{"formula": "barium monoaluminate", "sg": "Ama2, no. 40", "xc": "DD-RSH-CAM", "calculated Eg (DD-RSH-CAM) [eV]": 7.91, "expt.": "BaAl2O4 (P63): band gap 5.8 eV (approximate)"}
{"formula": "vacancy-ordered double perovskite Cs2PdBr6", "sg": "Fm-3m", "xc": "DD-RSH-CAM", "calculated Eg (DD-RSH-CAM) [eV]": 2.79, "expt.": "band gap 1.6 eV (indirect)"}